formula	symmetry	system	method	result
Ti$_4$AlSnC$_2$	P$\bar{6}$m2, #187	constrained to the Ti$_4$AlGeC$_2$ lattice	DFT-PBEsol	N(E) within ~0.2 eV of E$_F$ 0.329 states/eV per atom
MgCuAgZn$_6$	Cm, #8	(010) plane strained biaxially by +1.5%, remaining dimensions unchanged	DFT-r2SCAN	N(E) within ~0.2 eV of E$_F$ 0.259 states/eV per atom; strain energy E$_s$ 3.993 meV per atom; ⟨σ$_∥$⟩ (tension positive) 2.779 GPa
Ga$_3$AsBi$_2$	P4/mmm, #123	-	WC	N(E) within ~0.2 eV of E$_F$ 0.466 states/eV per atom
V$_3$SnGe$_5$	C2, #5	-	SOGGA11	N(E) within ~0.2 eV of E$_F$ 0.642 states/eV per atom
PtAl4Ga	P4/mmm	-	r²SCAN+SOC	N(E) within ~0.2 eV of E$_F$ 0.237 states/eV per atom
FePtNi$_4$	Cmmm, #65	+1.5% isotropic strain within the (100) plane	DFT-PBEsol	N(E) within ~0.2 eV of E$_F$ 1.042 states/eV per atom; DOS spin polarization near E$_F$ -66.57 %; largest local spin magnetic moment μ$_{spin}$ 2.896 μB; strain energy E$_s$ 4.205 meV per atom; ⟨σ$_∥$⟩ (tension positive) 3.880 GPa
YSc$_2$InAs	P4/mmm, #123	-	mBEEF	N(E) within ~0.2 eV of E$_F$ 0.501 states/eV per atom
Hf$_4$Zr$_2$CoBi$_2$	Amm2, #38	-	SCAN+rVV10	N(E) within ~0.2 eV of E$_F$ 0.645 states/eV per atom
In4N2PAs	Cm	-	DFT-PBEsol	N(E) within ~0.2 eV of E$_F$ 0.168 states/eV per atom
Ti$_3$Au$_2$In	P4/mmm, #123	under an applied pressure of 16 GPa	DFT-HSE06	N(E) within ~0.2 eV of E$_F$ 0.441 states/eV per atom; DOS spin polarization near E$_F$ 14.02 %
Pd$_3$Cu$_2$In$_2$	R$\bar{3}$m, #166	+0.5% isotropic strain within the (0001) plane	HSEsol	N(E) within ~0.2 eV of E$_F$ 0.281 states/eV per atom; strain energy E$_s$ 0.696 meV per atom; ⟨σ$_∥$⟩ (tension positive) 1.456 GPa
BaSrRu2O6	P3m1	-	MS-B86bl	N(E) within ~0.2 eV of E$_F$ 0.689 states/eV per atom